DFT results

bare TiN(100) surface, Cl atom (bonded to W, and to Ti of the surface; Cl-W 2.41 Å, Cl-surface Ti 2.43 Å; one of 2 alike) of intact adsorbed WOCl4, at a coverage of 0.86/nm² / r2SCAN+rVV10 / height above the adsorbate-free surface's top heavy atom 2.4 Å
bare Al(111), F atom (in F3S, which has no bond to the surface; bonded to S; F-S 1.68 Å) of reacted SF6 (split into F3S (with no bond to the surface) and 3 × F (on Al)), coverage 0.91 per nm² / r2SCAN+rVV10 (remark: other products may be lower) / height above the adsorbate-free surface's top heavy atom 4.6 Å
clean m-HfO₂(1̄11), O atom (in C12H10Co2O6; bonded to C, and to Hf of the surface; O-C 1.25 Å, O-surface Hf 2.14 Å) of reacted dicobalt hexacarbonyl tert-butylacetylene (rearranged), at a coverage of 0.76/nm² / r2SCAN+rVV10 (remark: other products may be lower) / height above the adsorbate-free surface's top heavy atom 0.8 Å
hydroxyl-terminated hexagonal La₂O₃(0001) with a surface OH density of 10.0 nm⁻², Zr atom (in C7H12NOZr; bonded to O, N and 5 C, and to 3 O of the surface) of the adsorbed product of the step O-Zr(C5H5)(NMe2)2* + H2O → O-Zr(C5H5)(NMe2)(OH)* + HNMe2 (earlier: ZrCp(NMe2)3 binds at O-H and loses NMe2 as HNMe2), at a coverage of 0.83/nm² / r2SCAN+rVV10 (remark: one of several forms of this termination; the surface is metastable, as it has a lower form; the product may have lower forms) / height above the adsorbate-free surface's top heavy atom 1.3 Å
Ru(0001)-(2×2) with 0.25 ML of O in hcp sites, F atom (in F5W; bonded to W; F-W 1.83 Å; one of 2 alike) of the adsorbed product of the step WF6 → WF5* + F*, at a coverage of 0.99/nm² / r2SCAN+rVV10 (remark: the product may have lower forms) / height above the adsorbate-free surface's top heavy atom 3.2 Å
bare Rh(111), O atom (in C3NiO3; bonded to C; O-C 1.17 Å; one of 2 alike) of the adsorbed product of the step Ni(CO)4 → Ni(CO)3* + CO*, coverage 1.01 per nm² / r2SCAN+rVV10 (remark: the product may have lower forms) / height above the adsorbate-free surface's top heavy atom 2.9 Å
clean (0001) surface of β-Si₃N₄, F atom (bonded to Si of the surface; F-surface Si 1.57 Å) of reacted MoF6 (split into F3Mo (on N) and 3 × F (on Si)), at a coverage of 0.67/nm² / r2SCAN+rVV10 (remark: the surface is metastable, as it has a lower form; other products may be lower) / height above the adsorbate-free surface's top heavy atom 1.1 Å